compound & case & functional & remark & core-level Hf 4f7/2 binding-energy shift (relative to Hf bonded to 4 O in gaseous Hf(OMe)4) [eV] \\
\hline
hydroxylated ($\bar{1}$11) surface of monoclinic HfO$_{2}$ with 2.3 terminal and 2.3 bridging OH groups per nm² & Hf atom (in C2H6HfO2; bonded to 2 O, and to 3 O of the surface) of the adsorbed product of the step O-H* + O-Hf(OMe)3* → (O)2Hf(OMe)2* + MeOH (earlier: Hf(OMe)4 monomer binds at O-H and loses OMe as MeOH), adsorbate coverage of 0.76 per nm² & PBEsol ΔSCF on r2SCAN+rVV10 geometries & not checked against measurements; the product may have lower forms; less sure for a transition metal in a compound & -0.45 \\